First-principles data

Compound, Symmetry, Case, Method, Remark, Result
CsCl-type AlY, -, -, r²SCAN+D3(BJ), -, electronic DOS in a window of about ±0.2 eV centered on the Fermi energy 0.319 states/eV per atom; average Fermi velocity 6.036 10⁵ m/s; Drude plasma energy ħω_p averaged over directions 3.711 eV; mean ρ0 × λ over crystal directions 23.64 10⁻¹⁶ Ω m²
ZnNaRb2F6, Fm-3m, -, optPBE-vdW, "doubtful: the average over energy may be far from the value at the Fermi level itself, and can even change the other way", electronic DOS in a window of about ±0.2 eV centered on the Fermi energy 0.924 states/eV per atom
SnGe3, R3m, +0.5% biaxial strain in the (0001) plane, PBEsol, -, electronic DOS in a window of about ±0.2 eV centered on the Fermi energy 0.071 states/eV per atom; energy relative to the unstrained structure 0.527 meV atom⁻¹; average in-plane stress (tensile positive) 0.645 GPa
IrCrTe, Cmcm, -, HSE12, -, electronic DOS in a window of about ±0.2 eV centered on the Fermi energy 0.180 states/eV per atom
WCuAl4, I4/mmm, -, LDA, -, electronic DOS in a window of about ±0.2 eV centered on the Fermi energy 0.147 states/eV per atom
InPbN, P4/nmm, -, r2SCAN, -, electronic DOS in a window of about ±0.2 eV centered on the Fermi energy 0.306 states/eV per atom
AgIr2Sc3, Cmmm, -, LDA, -, electronic DOS in a window of about ±0.2 eV centered on the Fermi energy 0.536 states/eV per atom
PdLa2Mg2, I4/mmm, -, PBEsol, -, electronic DOS in a window of about ±0.2 eV centered on the Fermi energy 0.913 states/eV per atom